DFT results

Y6Sb5Se in C2/m, no. 12 was studied in PBEsol, where its heat of formation equals -1.33 eV per atom.

Within HSE06, the Ti2RuAl3 (10-10) surface in P6_3/mmc, no. 194 (d_slab = 4.4 Å) (remark: doubtful: it includes the strain energy of another functional's geometry) is found to have a surface energy σ of 1.75 J/m^2.

Within OFR2, a neutral Ga vacancy in BaZn3Ga in I4mm, no. 107 (25-atom supercell) is found to have a near-Fermi-level density of states (DOS, window half-width ≈ 0.4 eV) of 0.495 states/eV per atom.

the Pt7Ag2 (0001) surface in P-31m, no. 162 (d_slab = 13.8 Å) was studied in rev-vdW-DF2, where its work function φ equals 6.01 eV.